Crystal; Space group; Case; Method; Remark; Surface energy γ [J/m^2]
Co2InZr2; #127; (201) surface; DFT-r2SCAN; -; 1.76
HfN; #166; (01-15) surface; DFT-r2SCAN; -; 1.90
BaO24Sr7Tc4Ti4; #123; (100) surface; DFT-r2SCAN; may be polar; 1.74
MoNb12Sn3; #47; (010) surface; DFT-r2SCAN; -; 2.16
MgMo3N6V; #188; (11-24) surface; DFT-PBEsol; -; 2.30
Mn3Ga; I4/mmm; (111) surface; DFT-r2SCAN; -; 1.58
C2Mg19N7OS2Sb; #194; (10-11) surface; DFT-r2SCAN; may be polar; 1.24
Ca5Mn8O24Sr3; #6; (111) surface; DFT-r2SCAN; -; 1.37
L12 FeNi3; #221; (100) surface; DFT-r2SCAN; -; 2.61
Cs4N6Pt; #122; (001) surface; r²SCAN+rVV10; -; 0.24
CsCl-type CsI; #221; (211) surface; DFT-r2SCAN; -; 0.14
Cu3Li7Na4SnTe9; #20; (510) surface; DFT-r2SCAN; -; 0.29
F6Hg2Xe; #64; (130) surface; DFT-r2SCAN; perhaps lowered by a distortion; 0.19
As2Nb; #12; (10-1) surface; DFT-r2SCAN; -; 1.06
CdF4Na4O; #123; (001) surface; DFT-r2SCAN; -; 0.34
Ba2SiTe4; #11; (10-1) surface; DFT-r2SCAN; -; 0.20
AgNTeTh; #129; (103) surface; DFT-r2SCAN; may be polar; 0.85
HgTe; #136; (201) surface; r²SCAN+rVV10; -; 0.22
Ba2Bi; I4/mmm; (112) surface; r²SCAN+rVV10; -; 0.51
O5V2; #9; (11-2) surface; DFT-r2SCAN; -; 0.32
Nb2V4InSn; P4/mmm; (113) surface; DFT-PBEsol; -; 2.17
perovskite KO3Ta; -; (310) surface; DFT-r2SCAN; -; 1.11
O6SnTa2; #15; (100) surface; DFT-r2SCAN; -; 0.47
F3IMn2; #5; (001) surface; r²SCAN+U; -; 0.11
Co3MoS8Zn2; #215; (111) surface, NSP calculation; DFT-r2SCAN; may be polar; 1.20
Bi3In5Sn; #215; (111) surface; r²SCAN+rVV10; -; 0.49
BMn3Rh3Si2; #189; (10-11) surface; DFT-r2SCAN; -; 2.01
CCr6N3; #146; (01-12) surface; DFT-r2SCAN; -; 1.72
AlSb; F-43m; (211) surface; r²SCAN+rVV10; may be polar; 1.02
Co2MnRh; #216; (111) surface; DFT-r2SCAN; -; 1.95
Ge2O6Tc; #14; (011) surface; DFT-r2SCAN; -; 1.48
RbAu; Cmcm; (131) surface; DFT-r2SCAN; -; 0.25